Relaxed structures from a DFT study of an adlayer of CN on Al-terminated D023-ZrAl3(110)

They can include metastable forms and reference structures, such as a clean host or a free molecule. Learned potentials proposed many of the starting structures, and made any amorphous part.

A slab (Al66C10N10Zr18), relaxed in rev-vdW-DF2 with the first 48 atoms held:
104
Lattice="12.1265 0 0 -0.2084 12.1247 0 0 0 25" pbc="T T F"
Al 6.063 0 6
Al 0.993 1.01 6
Al 8.05 2.021 6
Al 2.979 3.031 6
Al 10.036 4.042 6
Al 4.966 5.052 6
Al -0.104 6.062 6
Al 6.952 7.073 6
Al 1.882 8.083 6
Al 8.938 9.094 6
Al 3.869 10.104 6
Al 10.925 11.114 6
Al 3.529 0.505 7.417
Zr 10.662 1.439 7.417
Zr 5.437 2.602 7.417
Al 0.444 3.537 7.417
Al 7.502 4.546 7.417
Zr 2.508 5.481 7.417
Zr 9.41 6.644 7.417
Al 4.416 7.579 7.417
Al 11.474 8.588 7.417
Zr 6.481 9.523 7.417
Zr 1.256 10.685 7.417
Al 8.389 11.62 7.417
Al 6.063 0 8.834
Al 0.993 1.01 8.834
Al 8.05 2.021 8.834
Al 2.979 3.031 8.834
Al 10.036 4.042 8.834
Al 4.966 5.052 8.834
Al -0.104 6.062 8.834
Al 6.952 7.073 8.834
Al 1.882 8.083 8.834
Al 8.938 9.094 8.834
Al 3.869 10.104 8.834
Al 10.925 11.114 8.834
Zr 3.451 0.581 10.25
Al 10.584 1.516 10.25
Al 5.515 2.525 10.25
Zr 0.522 3.46 10.25
Zr 7.423 4.623 10.25
Al 2.43 5.558 10.25
Al 9.488 6.567 10.25
Zr 4.495 7.502 10.25
Zr 11.396 8.665 10.25
Al 6.403 9.599 10.25
Al 1.334 10.608 10.25
Zr 8.467 11.543 10.25
Al 5.981 0.009 11.611
Al 8.059 2.043 11.611
Al 0.974 1 11.742
Al 2.953 3.034 11.734
Al 10.045 4.017 11.721
Al 11.999 6.064 11.67
Al 6.939 7.068 11.717
Al 1.832 8.051 11.691
Al 3.842 10.138 11.663
Al 10.908 11.096 11.724
Al 5 5.064 11.791
Al 8.94 9.128 11.788
Zr 5.428 2.528 13.013
Al 0.418 3.536 13.041
Zr 1.253 10.632 13.041
Zr 10.657 1.384 13.101
Al 7.552 4.418 13.068
Zr 2.548 5.471 13.116
Zr 9.377 6.614 13.057
Al 4.249 7.746 13.074
Al 11.424 8.565 13.131
Zr 6.472 9.565 13.064
Al 8.029 11.854 13.081
Al 3.406 0.576 13.172
Al 5.779 0.075 14.545
N 0.831 4.759 14.595
N 5.008 8.658 14.633
C 1.804 3.874 14.659
Al 9.76 4.047 14.72
Al 1.582 8.097 14.745
Al 3.846 10.25 14.728
C 9.101 0.612 14.812
Al 7.935 2.22 14.819
Al 5.153 4.787 14.828
Al 11.827 6.292 14.766
Al 7.031 6.343 14.914
C 6.278 8.217 14.899
Al 11.18 10.656 14.888
N 9.981 12.085 14.94
Al 1.35 0.662 15.04
Al 3.222 2.64 15.047
N 11.098 2.751 15.107
Al 8.292 8.649 15.094
C 6.031 1.949 15.215
C 11.931 1.86 15.203
N 5.075 2.97 15.27
C 9.953 5.966 15.281
C 2.928 6.75 15.281
N 8.822 6.799 15.264
C 1.918 9.983 15.27
N 0.886 10.945 15.307
N 3.61 5.746 15.391
C 10.178 9.728 16.376
C 2.453 1.257 16.633
N 9.126 9.319 16.721
N 3.138 2.059 17.165

A slab (Al66C12N12Zr18), relaxed in rev-vdW-DF2 with the first 48 atoms held:
108
Lattice="12.1265 0 0 -0.2084 12.1247 0 0 0 25" pbc="T T F"
Al 6.063 0 6
Al 0.993 1.01 6
Al 8.05 2.021 6
Al 2.979 3.031 6
Al 10.036 4.042 6
Al 4.966 5.052 6
Al -0.104 6.062 6
Al 6.952 7.073 6
Al 1.882 8.083 6
Al 8.938 9.094 6
Al 3.869 10.104 6
Al 10.925 11.114 6
Al 3.529 0.505 7.417
Zr 10.662 1.439 7.417
Zr 5.437 2.602 7.417
Al 0.444 3.537 7.417
Al 7.502 4.546 7.417
Zr 2.508 5.481 7.417
Zr 9.41 6.644 7.417
Al 4.416 7.579 7.417
Al 11.474 8.588 7.417
Zr 6.481 9.523 7.417
Zr 1.256 10.685 7.417
Al 8.389 11.62 7.417
Al 6.063 0 8.834
Al 0.993 1.01 8.834
Al 8.05 2.021 8.834
Al 2.979 3.031 8.834
Al 10.036 4.042 8.834
Al 4.966 5.052 8.834
Al -0.104 6.062 8.834
Al 6.952 7.073 8.834
Al 1.882 8.083 8.834
Al 8.938 9.094 8.834
Al 3.869 10.104 8.834
Al 10.925 11.114 8.834
Zr 3.451 0.581 10.25
Al 10.584 1.516 10.25
Al 5.515 2.525 10.25
Zr 0.522 3.46 10.25
Zr 7.423 4.623 10.25
Al 2.43 5.558 10.25
Al 9.488 6.567 10.25
Zr 4.495 7.502 10.25
Zr 11.396 8.665 10.25
Al 6.403 9.599 10.25
Al 1.334 10.608 10.25
Zr 8.467 11.543 10.25
Al 8.013 1.935 11.619
Al 1.747 8.069 11.632
Al 3.895 10.219 11.601
Al 2.909 3.06 11.729
Al 10.03 4.014 11.654
Al 5.003 5.122 11.748
Al 11.995 6.058 11.704
Al 6.987 7.043 11.656
Al 8.97 9.056 11.68
Al 10.971 11.111 11.692
Al 5.84 12.122 11.703
Al 0.993 1.017 11.775
Zr 5.355 2.635 12.95
Zr 9.4 6.604 13.041
Zr 6.505 9.417 13.02
Zr 10.557 1.41 13.052
Al 0.43 3.541 13.141
Zr 2.558 5.545 13.057
Al 11.406 8.666 13.132
Zr 1.335 10.659 13.124
Al 3.508 0.579 13.232
Al 7.69 4.2 13.236
Al 3.896 8.138 13.203
Al 8.531 11.293 13.234
Al 6.822 0.667 14.275
Al 7.004 6.625 14.518
C 8.844 0.867 14.614
N 0.914 4.868 14.634
N 9.67 12.048 14.637
N 11.152 2.962 14.739
Al 5.079 5.118 14.655
Al 11.825 6.371 14.699
N 4.972 8.968 14.654
C 12.023 2.042 14.842
C 1.883 4.004 14.765
C 6.474 2.72 14.854
C 2.896 7.057 14.936
Al 11.081 10.879 14.871
Al 1.385 0.834 15.019
Al 3.404 2.811 15.048
Al 9.756 4.227 15.023
Al 1.373 8.305 14.973
C 6.194 8.436 15.065
N 5.237 3.33 15.162
N 3.593 6.07 15.239
N 8.774 6.995 15.221
Al 3.698 10.326 15.162
C 9.924 6.214 15.315
N 0.768 11.167 15.343
Al 8.111 8.796 15.412
C 1.74 10.163 15.491
C 5.672 11.923 15.831
Al 8.191 2.386 15.868
C 10.181 9.935 16.425
N 4.829 11.309 16.378
C 2.515 1.433 16.593
N 9.185 9.467 16.845
N 3.276 2.211 17.053
C 8.016 1.802 17.723
N 7.967 1.388 18.812

A slab (Al66C12N12Zr18), relaxed in rev-vdW-DF2 with the first 48 atoms held:
108
Lattice="12.1265 0 0 -0.2084 12.1247 0 0 0 25" pbc="T T F"
Al 6.063 0 6
Al 0.993 1.01 6
Al 8.05 2.021 6
Al 2.979 3.031 6
Al 10.036 4.042 6
Al 4.966 5.052 6
Al -0.104 6.062 6
Al 6.952 7.073 6
Al 1.882 8.083 6
Al 8.938 9.094 6
Al 3.869 10.104 6
Al 10.925 11.114 6
Al 3.529 0.505 7.417
Zr 10.662 1.439 7.417
Zr 5.437 2.602 7.417
Al 0.444 3.537 7.417
Al 7.502 4.546 7.417
Zr 2.508 5.481 7.417
Zr 9.41 6.644 7.417
Al 4.416 7.579 7.417
Al 11.474 8.588 7.417
Zr 6.481 9.523 7.417
Zr 1.256 10.685 7.417
Al 8.389 11.62 7.417
Al 6.063 0 8.834
Al 0.993 1.01 8.834
Al 8.05 2.021 8.834
Al 2.979 3.031 8.834
Al 10.036 4.042 8.834
Al 4.966 5.052 8.834
Al -0.104 6.062 8.834
Al 6.952 7.073 8.834
Al 1.882 8.083 8.834
Al 8.938 9.094 8.834
Al 3.869 10.104 8.834
Al 10.925 11.114 8.834
Zr 3.451 0.581 10.25
Al 10.584 1.516 10.25
Al 5.515 2.525 10.25
Zr 0.522 3.46 10.25
Zr 7.423 4.623 10.25
Al 2.43 5.558 10.25
Al 9.488 6.567 10.25
Zr 4.495 7.502 10.25
Zr 11.396 8.665 10.25
Al 6.403 9.599 10.25
Al 1.334 10.608 10.25
Zr 8.467 11.543 10.25
Al 8.014 1.935 11.617
Al 3.883 10.186 11.636
Al 2.906 3.039 11.703
Al 10.048 4.013 11.687
Al 4.967 5.09 11.712
Al 11.999 6.06 11.678
Al 6.932 7.057 11.679
Al 1.767 8.067 11.671
Al 8.948 9.047 11.683
Al 10.959 11.121 11.703
Al 5.828 12.112 11.702
Al 0.987 0.998 11.771
Zr 5.326 2.586 12.92
Al 0.477 3.462 13.041
Zr 9.377 6.596 13.029
Zr 10.574 1.439 13.121
Zr 2.514 5.485 13.067
Al 4.067 7.947 13.107
Al 11.337 8.678 13.149
Zr 6.519 9.477 13.05
Zr 1.304 10.645 13.113
Al 3.501 0.541 13.224
Al 8.545 11.348 13.214
Al 7.631 4.183 13.278
Al 6.789 0.612 14.322
Al 10.024 4.094 14.525
Al 5.116 5.076 14.476
N 0.845 4.697 14.608
Al 11.898 6.281 14.638
N 5.068 8.755 14.644
C 1.851 3.841 14.662
N 9.64 12.052 14.688
C 8.833 0.854 14.782
C 6.427 2.646 14.82
Al 1.44 8.203 14.752
C 6.31 8.181 14.919
Al 11.111 10.91 14.901
C 2.92 6.948 15.05
Al 8.39 8.672 14.954
Al 1.467 0.725 15.068
Al 3.41 2.765 15.055
N 5.221 3.303 15.111
Al 3.764 10.113 15.122
C 11.941 1.764 15.18
N 11.091 2.647 15.197
N 3.626 5.954 15.242
C 10.042 5.991 15.221
N 8.911 6.81 15.198
Al 7.081 6.337 15.4
C 1.788 10.021 15.432
N 0.84 11.05 15.37
Al 8.201 2.579 15.662
C 5.633 11.796 15.817
C 10.157 9.858 16.345
N 4.849 11.111 16.378
C 2.615 1.346 16.626
N 9.146 9.325 16.644
C 7.413 4.985 16.956
N 3.35 2.161 17.069
N 7.854 3.902 17.102

A slab (Al66C12N12Zr18), relaxed in rev-vdW-DF2 with the first 48 atoms held:
108
Lattice="12.1265 0 0 -0.2084 12.1247 0 0 0 25" pbc="T T F"
Al 6.063 0 6
Al 0.993 1.01 6
Al 8.05 2.021 6
Al 2.979 3.031 6
Al 10.036 4.042 6
Al 4.966 5.052 6
Al -0.104 6.062 6
Al 6.952 7.073 6
Al 1.882 8.083 6
Al 8.938 9.094 6
Al 3.869 10.104 6
Al 10.925 11.114 6
Al 3.529 0.505 7.417
Zr 10.662 1.439 7.417
Zr 5.437 2.602 7.417
Al 0.444 3.537 7.417
Al 7.502 4.546 7.417
Zr 2.508 5.481 7.417
Zr 9.41 6.644 7.417
Al 4.416 7.579 7.417
Al 11.474 8.588 7.417
Zr 6.481 9.523 7.417
Zr 1.256 10.685 7.417
Al 8.389 11.62 7.417
Al 6.063 0 8.834
Al 0.993 1.01 8.834
Al 8.05 2.021 8.834
Al 2.979 3.031 8.834
Al 10.036 4.042 8.834
Al 4.966 5.052 8.834
Al -0.104 6.062 8.834
Al 6.952 7.073 8.834
Al 1.882 8.083 8.834
Al 8.938 9.094 8.834
Al 3.869 10.104 8.834
Al 10.925 11.114 8.834
Zr 3.451 0.581 10.25
Al 10.584 1.516 10.25
Al 5.515 2.525 10.25
Zr 0.522 3.46 10.25
Zr 7.423 4.623 10.25
Al 2.43 5.558 10.25
Al 9.488 6.567 10.25
Zr 4.495 7.502 10.25
Zr 11.396 8.665 10.25
Al 6.403 9.599 10.25
Al 1.334 10.608 10.25
Zr 8.467 11.543 10.25
Al 8.013 1.934 11.619
Al 1.747 8.069 11.632
Al 3.894 10.218 11.601
Al 2.909 3.06 11.729
Al 10.03 4.015 11.655
Al 5.004 5.121 11.748
Al 11.996 6.059 11.704
Al 6.986 7.043 11.656
Al 8.97 9.056 11.679
Al 10.97 11.111 11.692
Al 5.84 12.122 11.702
Al 0.993 1.016 11.775
Zr 5.354 2.634 12.95
Zr 9.401 6.607 13.04
Zr 6.504 9.417 13.02
Zr 10.556 1.409 13.054
Al 0.429 3.542 13.14
Zr 2.559 5.544 13.057
Al 11.408 8.666 13.131
Zr 1.335 10.659 13.124
Al 3.51 0.576 13.231
Al 7.69 4.201 13.234
Al 3.897 8.136 13.203
Al 8.532 11.29 13.233
Al 6.817 0.659 14.273
Al 7.004 6.624 14.517
C 8.842 0.864 14.61
N 0.913 4.869 14.633
N 9.669 12.046 14.637
N 11.152 2.963 14.738
Al 5.08 5.115 14.658
Al 11.825 6.373 14.699
N 4.972 8.966 14.654
C 12.024 2.043 14.845
C 1.881 4.006 14.767
C 6.47 2.714 14.858
C 2.897 7.057 14.936
Al 11.081 10.878 14.869
Al 1.384 0.833 15.016
Al 3.401 2.811 15.044
Al 9.755 4.228 15.015
Al 1.375 8.305 14.972
C 6.194 8.434 15.064
N 5.235 3.327 15.163
N 3.593 6.068 15.24
N 8.774 6.993 15.22
Al 3.698 10.324 15.161
C 9.924 6.213 15.313
N 0.767 11.166 15.343
Al 8.111 8.795 15.409
C 1.739 10.162 15.491
C 5.665 11.914 15.826
Al 8.193 2.385 15.859
C 10.181 9.932 16.422
N 4.827 11.303 16.385
C 2.515 1.433 16.588
N 9.185 9.464 16.843
N 3.275 2.209 17.052
N 8.047 1.858 17.609
C 8.039 1.422 18.707

A slab (Al66C14N14Zr18), relaxed in rev-vdW-DF2 with the first 48 atoms held:
112
Lattice="12.1265 0 0 -0.2084 12.1247 0 0 0 25" pbc="T T F"
Al 6.063 0 6
Al 0.993 1.01 6
Al 8.05 2.021 6
Al 2.979 3.031 6
Al 10.036 4.042 6
Al 4.966 5.052 6
Al -0.104 6.062 6
Al 6.952 7.073 6
Al 1.882 8.083 6
Al 8.938 9.094 6
Al 3.869 10.104 6
Al 10.925 11.114 6
Al 3.529 0.505 7.417
Zr 10.662 1.439 7.417
Zr 5.437 2.602 7.417
Al 0.444 3.537 7.417
Al 7.502 4.546 7.417
Zr 2.508 5.481 7.417
Zr 9.41 6.644 7.417
Al 4.416 7.579 7.417
Al 11.474 8.588 7.417
Zr 6.481 9.523 7.417
Zr 1.256 10.685 7.417
Al 8.389 11.62 7.417
Al 6.063 0 8.834
Al 0.993 1.01 8.834
Al 8.05 2.021 8.834
Al 2.979 3.031 8.834
Al 10.036 4.042 8.834
Al 4.966 5.052 8.834
Al -0.104 6.062 8.834
Al 6.952 7.073 8.834
Al 1.882 8.083 8.834
Al 8.938 9.094 8.834
Al 3.869 10.104 8.834
Al 10.925 11.114 8.834
Zr 3.451 0.581 10.25
Al 10.584 1.516 10.25
Al 5.515 2.525 10.25
Zr 0.522 3.46 10.25
Zr 7.423 4.623 10.25
Al 2.43 5.558 10.25
Al 9.488 6.567 10.25
Zr 4.495 7.502 10.25
Zr 11.396 8.665 10.25
Al 6.403 9.599 10.25
Al 1.334 10.608 10.25
Zr 8.467 11.543 10.25
Al 1.77 8.054 11.648
Al 3.883 10.201 11.595
Al 6.048 0.021 11.67
Al 8.01 1.979 11.712
Al 2.961 3.029 11.726
Al 9.992 4.045 11.691
Al 4.963 5.059 11.681
Al 12.009 6.02 11.713
Al 6.912 7.057 11.686
Al 8.951 9.048 11.651
Al 10.995 11.113 11.684
Al 1.006 1.004 11.788
Al 7.447 4.53 12.978
Zr 6.493 9.489 13.005
Zr 10.577 1.435 13.081
Zr 5.367 2.568 13.057
Zr 2.61 5.503 13.096
Zr 9.379 6.649 13.051
Al 11.399 8.657 13.082
Al 8.52 11.368 13.104
Al 3.554 0.471 13.172
Al 0.515 3.496 13.181
Al 3.977 8.082 13.161
Zr 1.339 10.639 13.195
Al 6.716 0.396 14.305
C 8.776 0.784 14.506
N 11.212 3.099 14.555
Al -0.093 6.366 14.57
N 9.701 12.055 14.556
C 0.03 2.122 14.671
N 5.137 8.873 14.656
Al 9.892 4.356 14.814
N 1.082 4.906 14.84
Al 8.563 8.953 14.755
Al 10.926 10.653 14.774
C 1.945 3.98 14.898
C 7.346 4.946 14.9
C 3.17 7.002 14.852
Al 1.586 8.245 14.906
C 6.339 8.301 14.928
Al 3.27 2.545 14.979
N 3.899 5.984 15.079
Al 3.66 10.231 15.111
C 6.167 2.149 15.211
C 10.166 6.299 15.229
N 5.13 3.032 15.303
N 9.121 7.182 15.298
Al 5.347 4.874 15.414
N 0.571 11.119 15.368
C 1.638 10.172 15.469
N 8.222 4.079 15.62
Al 8.126 2.24 15.761
Al 7.323 6.759 15.758
C 5.615 11.594 15.832
Al 0.291 0.714 16.017
C 9.839 9.997 16.393
N 4.761 11.075 16.469
N 2.97 1.646 16.694
N 8.746 9.669 16.711
C 1.937 1.208 17.031
C 10.655 1.182 16.983
N 9.603 1.713 16.982
C 5.931 5.629 17.282
N 6.718 6.444 17.625

A slab (Al66C14N14Zr18), relaxed in rev-vdW-DF2 with the first 48 atoms held:
112
Lattice="12.1265 0 0 -0.2084 12.1247 0 0 0 25" pbc="T T F"
Al 6.063 0 6
Al 0.993 1.01 6
Al 8.05 2.021 6
Al 2.979 3.031 6
Al 10.036 4.042 6
Al 4.966 5.052 6
Al -0.104 6.062 6
Al 6.952 7.073 6
Al 1.882 8.083 6
Al 8.938 9.094 6
Al 3.869 10.104 6
Al 10.925 11.114 6
Al 3.529 0.505 7.417
Zr 10.662 1.439 7.417
Zr 5.437 2.602 7.417
Al 0.444 3.537 7.417
Al 7.502 4.546 7.417
Zr 2.508 5.481 7.417
Zr 9.41 6.644 7.417
Al 4.416 7.579 7.417
Al 11.474 8.588 7.417
Zr 6.481 9.523 7.417
Zr 1.256 10.685 7.417
Al 8.389 11.62 7.417
Al 6.063 0 8.834
Al 0.993 1.01 8.834
Al 8.05 2.021 8.834
Al 2.979 3.031 8.834
Al 10.036 4.042 8.834
Al 4.966 5.052 8.834
Al -0.104 6.062 8.834
Al 6.952 7.073 8.834
Al 1.882 8.083 8.834
Al 8.938 9.094 8.834
Al 3.869 10.104 8.834
Al 10.925 11.114 8.834
Zr 3.451 0.581 10.25
Al 10.584 1.516 10.25
Al 5.515 2.525 10.25
Zr 0.522 3.46 10.25
Zr 7.423 4.623 10.25
Al 2.43 5.558 10.25
Al 9.488 6.567 10.25
Zr 4.495 7.502 10.25
Zr 11.396 8.665 10.25
Al 6.403 9.599 10.25
Al 1.334 10.608 10.25
Zr 8.467 11.543 10.25
Al 6.945 7.045 11.642
Al 1.742 8.053 11.617
Al 8.943 9.064 11.646
Al 3.901 10.227 11.573
Al 6.081 0.01 11.735
Al 8.01 2 11.717
Al 2.968 3.03 11.749
Al 9.987 4.044 11.687
Al 4.957 5.059 11.66
Al 12.014 6.031 11.699
Al 10.979 11.114 11.688
Al 1.01 1.018 11.784
Al 7.433 4.639 12.973
Zr 9.42 6.667 12.997
Zr 10.563 1.426 13.069
Zr 5.407 2.612 13.072
Zr 2.618 5.52 13.101
Al 3.83 8.165 13.141
Al 11.411 8.685 13.107
Zr 6.48 9.359 13.086
Al 8.431 11.374 13.133
Al 3.636 0.444 13.17
Al 0.473 3.519 13.17
Zr 1.332 10.677 13.191
Al 6.666 0.373 14.463
C 8.749 0.824 14.5
N 11.154 3.11 14.541
Al 11.982 6.411 14.583
Al 8.899 8.972 14.604
N 9.659 12.084 14.563
C -0.018 2.157 14.679
Al 9.826 4.361 14.757
N 1.024 4.928 14.758
C 3.148 7.054 14.842
C 5.021 8.925 14.765
Al 10.94 10.742 14.762
Al 3.254 2.622 14.906
C 1.876 3.995 14.892
C 7.236 4.935 14.937
Al 1.545 8.297 14.986
N 3.834 6.004 15.096
N 6.127 8.269 15.066
Al 3.61 10.388 15.139
N 6.265 2.137 15.224
C 10.109 6.263 15.215
N 9.06 7.15 15.248
C 5.251 3.025 15.3
N 0.569 11.192 15.35
C 1.639 10.238 15.489
N 8.14 4.109 15.603
Al 5.248 4.937 15.607
Al 8.133 2.275 15.743
Al 7.234 6.888 15.652
Al 0.28 0.767 16.029
C 5.001 11.361 16.223
N 6.102 11.77 16.325
C 9.899 10 16.394
N 2.974 1.664 16.628
N 8.811 9.584 16.614
C 10.633 1.226 16.987
C 1.939 1.262 17.004
N 9.584 1.765 16.98
C 5.93 5.876 17.321
N 6.754 6.68 17.59

A slab (Al66C14N14Zr18), relaxed in rev-vdW-DF2 with the first 48 atoms held:
112
Lattice="12.1265 0 0 -0.2084 12.1247 0 0 0 25" pbc="T T F"
Al 6.063 0 6
Al 0.993 1.01 6
Al 8.05 2.021 6
Al 2.979 3.031 6
Al 10.036 4.042 6
Al 4.966 5.052 6
Al -0.104 6.062 6
Al 6.952 7.073 6
Al 1.882 8.083 6
Al 8.938 9.094 6
Al 3.869 10.104 6
Al 10.925 11.114 6
Al 3.529 0.505 7.417
Zr 10.662 1.439 7.417
Zr 5.437 2.602 7.417
Al 0.444 3.537 7.417
Al 7.502 4.546 7.417
Zr 2.508 5.481 7.417
Zr 9.41 6.644 7.417
Al 4.416 7.579 7.417
Al 11.474 8.588 7.417
Zr 6.481 9.523 7.417
Zr 1.256 10.685 7.417
Al 8.389 11.62 7.417
Al 6.063 0 8.834
Al 0.993 1.01 8.834
Al 8.05 2.021 8.834
Al 2.979 3.031 8.834
Al 10.036 4.042 8.834
Al 4.966 5.052 8.834
Al -0.104 6.062 8.834
Al 6.952 7.073 8.834
Al 1.882 8.083 8.834
Al 8.938 9.094 8.834
Al 3.869 10.104 8.834
Al 10.925 11.114 8.834
Zr 3.451 0.581 10.25
Al 10.584 1.516 10.25
Al 5.515 2.525 10.25
Zr 0.522 3.46 10.25
Zr 7.423 4.623 10.25
Al 2.43 5.558 10.25
Al 9.488 6.567 10.25
Zr 4.495 7.502 10.25
Zr 11.396 8.665 10.25
Al 6.403 9.599 10.25
Al 1.334 10.608 10.25
Zr 8.467 11.543 10.25
Al 8.03 1.912 11.555
Al 3.014 3.076 11.634
Al 10.08 4.052 11.577
Al 4.946 5.078 11.597
Al 1.766 8.069 11.614
Al 0.982 0.969 11.749
Al 12.016 6.029 11.666
Al 6.811 7.1 11.731
Al 8.94 9.039 11.735
Al 3.894 10.241 11.667
Al 10.97 11.125 11.731
Al 6.063 0.01 11.786
Al 4.174 7.949 12.882
Zr 5.459 2.71 12.998
Al 3.406 0.734 13.143
Zr 2.616 5.577 13.085
Zr 9.174 6.525 13.07
Zr 1.305 10.556 13.12
Zr 10.644 1.562 13.236
Al 11.302 8.554 13.226
Zr 6.503 9.51 13.208
Al 8.532 11.377 13.204
Al 0.885 3.237 13.334
Al 8.169 3.8 13.409
Al 5.869 5.512 14.149
Al 10.973 4.677 14.238
Al 6.788 0.611 14.382
Al 1.58 7.9 14.416
C 3.475 7.173 14.63
N 9.74 11.991 14.554
N 1.959 4.097 14.721
C 8.906 0.778 14.784
C 0.887 4.993 14.754
C 10.572 6.748 14.806
C 6.732 2.838 14.864
N 5.623 3.74 14.941
N 4.139 5.969 14.939
Al 8.726 9.03 14.869
Al 11.369 11.054 14.995
N 11.938 1.641 15.124
N 9.32 7.255 15.21
N 5.671 8.953 15.333
Al 3.821 9.189 15.294
C 1.862 9.622 15.309
Al 3.789 4.17 15.439
C 6.771 8.358 15.383
N 1.211 10.803 15.485
C 5.198 11.771 15.482
Al 2.547 0.228 15.634
C 0.749 1.279 15.744
Al 8.388 2.339 15.82
Al 7.686 6.572 15.796
N 4.137 11.299 15.808
Al 0.051 6.388 15.926
C 10.271 3.942 16.009
C 10.326 10.184 16.506
C 3.314 1.787 16.735
N 9.262 9.708 16.686
N 9.648 3.341 16.825
N 3.594 2.918 16.879
C 7.35 5.453 17.357
C 0.016 6.463 17.859
N 6.988 4.61 18.078
N 0.044 6.533 19.022

A slab (Al66C15N15Zr18), relaxed in rev-vdW-DF2 with the first 48 atoms held:
114
Lattice="12.1265 0 0 -0.2084 12.1247 0 0 0 25" pbc="T T F"
Al 6.063 0 6
Al 0.993 1.01 6
Al 8.05 2.021 6
Al 2.979 3.031 6
Al 10.036 4.042 6
Al 4.966 5.052 6
Al -0.104 6.062 6
Al 6.952 7.073 6
Al 1.882 8.083 6
Al 8.938 9.094 6
Al 3.869 10.104 6
Al 10.925 11.114 6
Al 3.529 0.505 7.417
Zr 10.662 1.439 7.417
Zr 5.437 2.602 7.417
Al 0.444 3.537 7.417
Al 7.502 4.546 7.417
Zr 2.508 5.481 7.417
Zr 9.41 6.644 7.417
Al 4.416 7.579 7.417
Al 11.474 8.588 7.417
Zr 6.481 9.523 7.417
Zr 1.256 10.685 7.417
Al 8.389 11.62 7.417
Al 6.063 0 8.834
Al 0.993 1.01 8.834
Al 8.05 2.021 8.834
Al 2.979 3.031 8.834
Al 10.036 4.042 8.834
Al 4.966 5.052 8.834
Al -0.104 6.062 8.834
Al 6.952 7.073 8.834
Al 1.882 8.083 8.834
Al 8.938 9.094 8.834
Al 3.869 10.104 8.834
Al 10.925 11.114 8.834
Zr 3.451 0.581 10.25
Al 10.584 1.516 10.25
Al 5.515 2.525 10.25
Zr 0.522 3.46 10.25
Zr 7.423 4.623 10.25
Al 2.43 5.558 10.25
Al 9.488 6.567 10.25
Zr 4.495 7.502 10.25
Zr 11.396 8.665 10.25
Al 6.403 9.599 10.25
Al 1.334 10.608 10.25
Zr 8.467 11.543 10.25
Al 1.819 8.069 11.521
Al 6.054 0.017 11.586
Al 9.969 3.999 11.623
Al 12.014 6.048 11.614
Al 6.991 7.073 11.628
Al 3.881 10.223 11.565
Al 8.007 1.948 11.69
Al 4.986 5.105 11.675
Al 8.947 9.069 11.656
Al 10.981 11.07 11.734
Al 1.026 1.036 11.819
Al 2.992 3.054 11.787
Al 7.61 4.626 12.857
Zr 6.407 9.395 13.026
Zr 10.486 1.372 13.117
Zr 2.593 5.596 13.15
Zr 9.468 6.7 13.067
Al 3.641 0.532 13.157
Al 0.092 3.801 13.169
Al 11.774 8.332 13.193
Zr 1.369 10.655 13.22
Zr 5.564 2.812 13.28
Al 3.663 8.329 13.347
Al 8.537 11.105 13.336
Al 6.551 0.236 14.171
C 8.53 0.823 14.432
Al 6.799 6.667 14.406
C 6.423 4.73 14.515
Al 3.119 2.823 14.644
N 7.475 3.736 14.619
Al 9.577 4.108 14.591
N 0.9 4.994 14.624
C 11.109 2.864 14.668
N 4.901 9.066 14.688
N 9.43 12.071 14.665
Al 1.303 1.004 14.828
C 2.927 7.081 14.899
C 1.839 4.185 14.972
Al 11.58 6.231 15.003
N 11.7 1.705 15.11
C 6.061 8.424 15.094
N 3.644 6.061 15.229
N 8.55 6.924 15.18
Al 3.618 10.484 15.175
C 9.586 5.996 15.267
N 0.602 11.367 15.334
Al 1.487 8.424 15.407
Al 8.028 8.731 15.426
C 5.822 2.161 15.604
N 4.83 2.975 15.587
C 1.585 10.387 15.554
Al 7.785 2.173 15.703
Al 4.962 4.928 15.877
C 5.54 11.713 15.91
Al 10.91 12.077 15.868
C 2.363 1.485 16.48
N 9.244 9.543 16.621
N 4.718 11.234 16.616
C 0.192 7.071 16.659
C 10.087 10.355 16.672
N 9.055 1.874 17.099
C 9.973 1.138 17.189
N 0.813 7.844 17.302
N 2.863 1.792 17.493
C 5.667 5.33 17.638
N 6.268 5.595 18.6
